Computed values

LaSc3Co (Pm-3m) by DFT-r2SCAN → wavelength of the dip in R(λ) 720 nm, reflectivity at the bottom of the spectral dip 45 %
La2BiSb4 (P-4m2) by r²SCAN+rVV10 → wavelength of the dip in R(λ) 540 nm, reflectivity at the bottom of the spectral dip 42 %
BaCu2SnGe (P4/nmm) by DFT-r2SCAN → wavelength of the dip in R(λ) 480 nm, reflectivity at the bottom of the spectral dip 35 %
YPt7Sn2Ge2 (I4/mmm) by DFT-r2SCAN → wavelength of the dip in R(λ) 520 nm, reflectivity at the bottom of the spectral dip 52 %
LaPdPtIn (P-6m2) by DFT-r2SCAN → wavelength of the dip in R(λ) 560 nm, reflectivity at the bottom of the spectral dip 36 %
TiV5Mo2 (I4/mmm) by DFT-r2SCAN → wavelength of the dip in R(λ) 440 nm, reflectivity at the bottom of the spectral dip 52 %
Ta3Ru2Rh (P4/mmm) by DFT-r2SCAN → wavelength of the dip in R(λ) 610 nm, reflectivity at the bottom of the spectral dip 53 %
HfTiZn6 (P-6m2) by DFT-r2SCAN → wavelength of the dip in R(λ) 500 nm, reflectivity at the bottom of the spectral dip 48 %
ScTiZn6 (P-6m2) by DFT-r2SCAN → wavelength of the dip in R(λ) 510 nm, reflectivity at the bottom of the spectral dip 46 %
LiNi2Sn (Fm-3m) by DFT-r2SCAN → wavelength of the dip in R(λ) 450 nm, reflectivity at the bottom of the spectral dip 36 %
ScCu2As2 (P-3m1) by DFT-r2SCAN → wavelength of the dip in R(λ) 520 nm, reflectivity at the bottom of the spectral dip 31 %
SrAgSi2 (Cmcm) by DFT-r2SCAN → wavelength of the dip in R(λ) 480 nm, reflectivity at the bottom of the spectral dip 39 %
Ti4VIr3 (Pmmm) by DFT-r2SCAN → wavelength of the dip in R(λ) 420 nm, reflectivity at the bottom of the spectral dip 49 %
HfPtCu (Cmcm) by DFT-r2SCAN → wavelength of the dip in R(λ) 490 nm, reflectivity at the bottom of the spectral dip 39 %
ScZr2P2 (P4/mbm) by DFT-r2SCAN → wavelength of the dip in R(λ) 450 nm, reflectivity at the bottom of the spectral dip 41 %
Sr2PtSi3 (Fmmm) by DFT-r2SCAN → wavelength of the dip in R(λ) 470 nm, reflectivity at the bottom of the spectral dip 35 %
Ca2Cu3Ga (P63/mmc) by DFT-r2SCAN → wavelength of the dip in R(λ) 650 nm, reflectivity at the bottom of the spectral dip 54 %
ordered Mg0.5Zn0.5Ag (P4/mmm) by DFT-r2SCAN → wavelength of the dip in R(λ) 440 nm, reflectivity at the bottom of the spectral dip 66 %
La6C2NS3 (C2/m) by DFT-r2SCAN → wavelength of the dip in R(λ) 570 nm, reflectivity at the bottom of the spectral dip 21 %
ZnZr4N2S (P-6m2) by DFT-r2SCAN → wavelength of the dip in R(λ) 400 nm, reflectivity at the bottom of the spectral dip 46 %
HfNb5C6 (C2/m) by DFT-r2SCAN → wavelength of the dip in R(λ) 480 nm, reflectivity at the bottom of the spectral dip 31 %
LaRhAs2 (R-3m) by DFT-r2SCAN → wavelength of the dip in R(λ) 390 nm, reflectivity at the bottom of the spectral dip 40 %
Mg3Ga (Pm-3m) by DFT-r2SCAN → wavelength of the dip in R(λ) 500 nm, reflectivity at the bottom of the spectral dip 77 %
La3YBi4 (Cmmm) by r²SCAN+rVV10 → wavelength of the dip in R(λ) 670 nm, reflectivity at the bottom of the spectral dip 38 %